Simulation summary

trigonal Th₁₃O₁₄Te₁₂ (space group P3̄m1) by r2SCAN+rVV10 -> elongation of the Wulff polyhedron 1, fractional area of the dominant set of symmetry-equivalent faces on the Wulff polyhedron 63 %
cubic Ca₆In₂NF (space group Fm3̄m) by r2SCAN -> elongation of the Wulff polyhedron 1, flatness of the minimum-surface-energy crystal shape 1, fractional area of the dominant set of symmetry-equivalent faces on the Wulff polyhedron 52 %, surface energy weighted by Wulff facet area fractions 0.72 J m⁻², E_f of a 5 nm nanoparticle -1.084 eV per atom, Wadell sphericity of the Wulff polyhedron 0.96
hexagonal RbTi₃N₄ (space group P6₃/mmc) by r2SCAN -> elongation of the Wulff polyhedron 1, flatness of the minimum-surface-energy crystal shape 5.88, fractional area of the dominant set of symmetry-equivalent faces on the Wulff polyhedron 77 %, surface energy weighted by Wulff facet area fractions 0.47 J m⁻², E_f of a 5 nm nanoparticle -1.397 eV per atom
triclinic Ba₂WRe₂O₁₂ (space group P1̄) by r2SCAN -> elongation of the Wulff polyhedron 1.23, flatness of the minimum-surface-energy crystal shape 1.11, fractional area of the dominant set of symmetry-equivalent faces on the Wulff polyhedron 28 %, surface energy weighted by Wulff facet area fractions 0.30 J m⁻², E_f of a 5 nm nanoparticle -2.368 eV per atom, Wadell sphericity of the Wulff polyhedron 0.90
orthorhombic BaCu₂O₄ (space group Fmmm) by r2SCAN+U -> elongation of the Wulff polyhedron 1.89, flatness of the minimum-surface-energy crystal shape 1.52, fractional area of the dominant set of symmetry-equivalent faces on the Wulff polyhedron 80 %, surface energy weighted by Wulff facet area fractions 0.50 J m⁻², E_f of a 5 nm nanoparticle -1.341 eV per atom, Wadell sphericity of the Wulff polyhedron 0.74
monoclinic Zr₂Ti₂C₃ (space group C2/m) by r2SCAN -> elongation of the Wulff polyhedron 1.01, flatness of the minimum-surface-energy crystal shape 1.07, fractional area of the dominant set of symmetry-equivalent faces on the Wulff polyhedron 61 %, surface energy weighted by Wulff facet area fractions 1.97 J m⁻², E_f of a 5 nm nanoparticle -0.691 eV per atom, Wadell sphericity of the Wulff polyhedron 0.84
tetragonal Ta₅W₁₇GeSb (space group I4/mmm) by r2SCAN -> elongation of the Wulff polyhedron 1, flatness of the minimum-surface-energy crystal shape 31.69, fractional area of the dominant set of symmetry-equivalent faces on the Wulff polyhedron 94 %, Wadell sphericity of the Wulff polyhedron 0.23
hexagonal La₃SnN (space group P6₃/mmc) by r2SCAN -> elongation of the Wulff polyhedron 1.15, flatness of the minimum-surface-energy crystal shape 1, surface energy weighted by Wulff facet area fractions 0.86 J m⁻², E_f of a 5 nm nanoparticle -0.951 eV per atom, Wadell sphericity of the Wulff polyhedron 0.95
hexagonal CsLuSc₂Zr₂N₆ (space group P6₃/mmc) by r2SCAN -> elongation of the Wulff polyhedron 1, fractional area of the dominant set of symmetry-equivalent faces on the Wulff polyhedron 89 %, surface energy weighted by Wulff facet area fractions 0.42 J m⁻²
Zr4SiC2 (space group Cmcm) by r2SCAN -> elongation of the Wulff polyhedron 1.07, flatness of the minimum-surface-energy crystal shape 1.03, fractional area of the dominant set of symmetry-equivalent faces on the Wulff polyhedron 49 %, surface energy weighted by Wulff facet area fractions 1.92 J m⁻², E_f of a 5 nm nanoparticle -0.631 eV per atom, Wadell sphericity of the Wulff polyhedron 0.89
tetragonal BaBe₁₃ (space group P4/mbm) by r2SCAN -> elongation of the Wulff polyhedron 1, flatness of the minimum-surface-energy crystal shape 1.72, fractional area of the dominant set of symmetry-equivalent faces on the Wulff polyhedron 32 %, surface energy weighted by Wulff facet area fractions 1.27 J m⁻², E_f of a 5 nm nanoparticle 0.266 eV per atom, Wadell sphericity of the Wulff polyhedron 0.90
trigonal Na₂Zn₁₁S₁₂ (space group P3̄m1) by r2SCAN+rVV10 -> elongation of the Wulff polyhedron 1, flatness of the minimum-surface-energy crystal shape 1.52, fractional area of the dominant set of symmetry-equivalent faces on the Wulff polyhedron 43 %, surface energy weighted by Wulff facet area fractions 0.53 J m⁻², E_f of a 5 nm nanoparticle -0.890 eV per atom, Wadell sphericity of the Wulff polyhedron 0.86
hexagonal NaLiSiB₃ (space group P6₃mc) by r2SCAN -> elongation of the Wulff polyhedron 1, fractional area of the dominant set of symmetry-equivalent faces on the Wulff polyhedron 81 %
ScHf3N4 (space group Cmmm) by r2SCAN -> elongation of the Wulff polyhedron 1.01, flatness of the minimum-surface-energy crystal shape 1.01, surface energy weighted by Wulff facet area fractions 1.66 J m⁻², E_f of a 5 nm nanoparticle -1.830 eV per atom, Wadell sphericity of the Wulff polyhedron 0.81
Ti8CdB14Sb (space group Pmn21) by r2SCAN -> elongation of the Wulff polyhedron 1.05, flatness of the minimum-surface-energy crystal shape 6.33, fractional area of the dominant set of symmetry-equivalent faces on the Wulff polyhedron 75 %, surface energy weighted by Wulff facet area fractions 1.09 J m⁻², E_f of a 5 nm nanoparticle -0.848 eV per atom, Wadell sphericity of the Wulff polyhedron 0.55
orthorhombic CaMn₂AsN (space group Cmcm) by r2SCAN -> elongation of the Wulff polyhedron 1.61, flatness of the minimum-surface-energy crystal shape 1.08, fractional area of the dominant set of symmetry-equivalent faces on the Wulff polyhedron 66 %, surface energy weighted by Wulff facet area fractions 0.98 J m⁻², E_f of a 5 nm nanoparticle -0.742 eV per atom, Wadell sphericity of the Wulff polyhedron 0.88
orthorhombic CsBa₂₀O₂₀ (space group Cmmm) by r2SCAN+rVV10 -> elongation of the Wulff polyhedron 1.1, flatness of the minimum-surface-energy crystal shape 3.69, fractional area of the dominant set of symmetry-equivalent faces on the Wulff polyhedron 65 %, surface energy weighted by Wulff facet area fractions 0.24 J m⁻², E_f of a 5 nm nanoparticle -2.661 eV per atom, Wadell sphericity of the Wulff polyhedron 0.66
α-Sn (space group Fd-3m) by r2SCAN+rVV10 (remark: with most of the surface rearranged) -> elongation of the Wulff polyhedron 1, flatness of the minimum-surface-energy crystal shape 1, surface energy weighted by Wulff facet area fractions 0.78 J m⁻², E_f of a 5 nm nanoparticle 0.210 eV per atom, Wadell sphericity of the Wulff polyhedron 0.98 [measured: Sn (I41/amd): mean surface energy = 0.68 J/m² (solid at melting point)]
NiAs-type aluminium arsenide by r2SCAN+rVV10 (remark: with most of the surface rearranged) -> elongation of the Wulff polyhedron 1.19, flatness of the minimum-surface-energy crystal shape 1, fractional area of the dominant set of symmetry-equivalent faces on the Wulff polyhedron 80 %, surface energy weighted by Wulff facet area fractions 0.71 J m⁻², E_f of a 5 nm nanoparticle -0.218 eV per atom, Wadell sphericity of the Wulff polyhedron 0.93
YB3O6 (space group C2) by r2SCAN -> elongation of the Wulff polyhedron 1.14
orthorhombic La₃CuO (space group Cmcm) by r2SCAN -> elongation of the Wulff polyhedron 1.01, flatness of the minimum-surface-energy crystal shape 1.17, fractional area of the dominant set of symmetry-equivalent faces on the Wulff polyhedron 21 %, surface energy weighted by Wulff facet area fractions 0.77 J m⁻², E_f of a 5 nm nanoparticle -1.097 eV per atom, Wadell sphericity of the Wulff polyhedron 0.94
orthorhombic Li₅Ta₆Se₁₂ (space group Pnnm) by r2SCAN (remark: with most of the surface rearranged) -> elongation of the Wulff polyhedron 1.01, flatness of the minimum-surface-energy crystal shape 1.82, fractional area of the dominant set of symmetry-equivalent faces on the Wulff polyhedron 37 %, surface energy weighted by Wulff facet area fractions 0.75 J m⁻², E_f of a 5 nm nanoparticle -1.021 eV per atom, Wadell sphericity of the Wulff polyhedron 0.88
YNb3O6 (space group R-3) by r2SCAN -> elongation of the Wulff polyhedron 1.08, flatness of the minimum-surface-energy crystal shape 1, fractional area of the dominant set of symmetry-equivalent faces on the Wulff polyhedron 55 %, surface energy weighted by Wulff facet area fractions 0.81 J m⁻², E_f of a 5 nm nanoparticle -2.756 eV per atom, Wadell sphericity of the Wulff polyhedron 0.88
Ba2LaYPd4 (space group Pm) by r2SCAN -> elongation of the Wulff polyhedron 1.07, flatness of the minimum-surface-energy crystal shape 1.31, fractional area of the dominant set of symmetry-equivalent faces on the Wulff polyhedron 25 %, surface energy weighted by Wulff facet area fractions 0.69 J m⁻², E_f of a 5 nm nanoparticle -0.556 eV per atom, Wadell sphericity of the Wulff polyhedron 0.92
monoclinic Cs₂Cu₂SnSe₂S₂ (space group C2/m) by r2SCAN+rVV10 -> elongation of the Wulff polyhedron 1.09, flatness of the minimum-surface-energy crystal shape 1.23, fractional area of the dominant set of symmetry-equivalent faces on the Wulff polyhedron 31 %, surface energy weighted by Wulff facet area fractions 0.33 J m⁻², E_f of a 5 nm nanoparticle -0.748 eV per atom, Wadell sphericity of the Wulff polyhedron 0.91
monoclinic Sc₅Te₆ (space group C2/m) by r2SCAN+rVV10 -> elongation of the Wulff polyhedron 1.01, flatness of the minimum-surface-energy crystal shape 1.01, fractional area of the dominant set of symmetry-equivalent faces on the Wulff polyhedron 61 %, surface energy weighted by Wulff facet area fractions 0.53 J m⁻², E_f of a 5 nm nanoparticle -1.286 eV per atom, Wadell sphericity of the Wulff polyhedron 0.83
cubic Ca₃TeO₆ (tricalcium tellurate) (space group Ia3̄) by r2SCAN (remark: with most of the surface rearranged) -> elongation of the Wulff polyhedron 1, flatness of the minimum-surface-energy crystal shape 1, fractional area of the dominant set of symmetry-equivalent faces on the Wulff polyhedron 100 %, surface energy weighted by Wulff facet area fractions 0.73 J m⁻², E_f of a 5 nm nanoparticle -2.433 eV per atom, Wadell sphericity of the Wulff polyhedron 0.85
trigonal Bi₄SnTe₇ (space group P3̄m1) by rev-vdW-DF2 -> elongation of the Wulff polyhedron 1, flatness of the minimum-surface-energy crystal shape 2.38, fractional area of the dominant set of symmetry-equivalent faces on the Wulff polyhedron 45 %, surface energy weighted by Wulff facet area fractions 0.31 J m⁻², E_f of a 5 nm nanoparticle -0.143 eV per atom, Wadell sphericity of the Wulff polyhedron 0.82
orthorhombic perovskite lanthanum gallium oxide by r2SCAN -> elongation of the Wulff polyhedron 1.03, flatness of the minimum-surface-energy crystal shape 1.07, fractional area of the dominant set of symmetry-equivalent faces on the Wulff polyhedron 49 %, surface energy weighted by Wulff facet area fractions 1.30 J m⁻², E_f of a 5 nm nanoparticle -2.844 eV per atom, Wadell sphericity of the Wulff polyhedron 0.95
tetragonal ScGeSe (space group P4/nmm) by r2SCAN+rVV10 (remark: with most of the surface rearranged) -> elongation of the Wulff polyhedron 1, flatness of the minimum-surface-energy crystal shape 1.59, fractional area of the dominant set of symmetry-equivalent faces on the Wulff polyhedron 45 %, surface energy weighted by Wulff facet area fractions 0.73 J m⁻², E_f of a 5 nm nanoparticle -1.090 eV per atom, Wadell sphericity of the Wulff polyhedron 0.90
monoclinic In₂₅Se₂₄ (space group C2/m) by r2SCAN+rVV10 -> elongation of the Wulff polyhedron 1.01, flatness of the minimum-surface-energy crystal shape 3.74, fractional area of the dominant set of symmetry-equivalent faces on the Wulff polyhedron 66 %, surface energy weighted by Wulff facet area fractions 0.25 J m⁻², E_f of a 5 nm nanoparticle -0.523 eV per atom, Wadell sphericity of the Wulff polyhedron 0.68
InSn2Sb (space group I-42d) by r2SCAN+rVV10 -> elongation of the Wulff polyhedron 1, flatness of the minimum-surface-energy crystal shape 1.03, fractional area of the dominant set of symmetry-equivalent faces on the Wulff polyhedron 53 %, surface energy weighted by Wulff facet area fractions 0.56 J m⁻², E_f of a 5 nm nanoparticle 0.169 eV per atom, Wadell sphericity of the Wulff polyhedron 0.95